h-boron nitride, nitrogen–vacancy complex (NB–VB), at the measured lattice, charge -2, spin 1/2, about C1 symmetry, nucleus: N with 1 N at 1.29 Å and 1 B at 1.43 Å, 1.29 Å from the atom with the most spin | DD-PBE0 on HSE06 geometries | ¹⁴N Fermi contact hyperfine constant 6.48 MHz | dipolar hyperfine coupling T of ¹⁴N (A∥ = A_iso + 2T) 15.2 MHz | CQ(¹⁴N) -5.49 MHz | spin density integrated over the atom's Voronoi cell 0.282 electrons
wurtzite AlN (space group P63mc), O on N's site next to Y on Al's site, charge 0, spin 1/2, about C1 symmetry, nucleus: N with 4 Al at 1.87 to 1.90 Å, 1.9 Å from the atom with the most spin | r²SCAN on HSE06 geometries (remark: this charge is never the stable one; in a test radical the isotropic part was over 25% off the all-electron value) | ¹⁴N Fermi contact hyperfine constant 37.8 MHz | dipolar hyperfine coupling T of ¹⁴N (A∥ = A_iso + 2T) 2.20 MHz